NaRhF6 (R-3)
functional: BLYP
formation energy per atom: -2.0 eV atom⁻¹

RbBrF (I4/mmm)
functional: DFT-HSE06
volume per atom: 28 A^3/atom

AgZn2GaSe4 (I-42m), +2.4% uniaxial strain along [110], other dimensions held
functional: PET-OMat-S+D3(BJ) (machine-learned potential)
lowest zone-center optical phonon frequency (negative if imaginary): 40.97 cm^-1

MgAg2SnS4 (P-42m)
functional: DFT-PBEsol
harmonic average of the effective mass of holes over crystal directions: 0.283 m0
arithmetic mean of the Voigt and Reuss shear moduli: 15.54 GPa
aggregate Young's modulus Y (VRH): 42.98 GPa
C11: 72.52 GPa
C12: 55.72 GPa